Computed values

According to r2SCAN+D3(BJ)-ATM, Mg2CdHgZnS5 (Cm) (remark: doubtful: it includes the strain energy of another functional's geometry) has a formation energy referenced to the Cm phases of Mg2Hg2ZnS5 and Mg2Cd2ZnS5 of 0.344 meV atom⁻¹.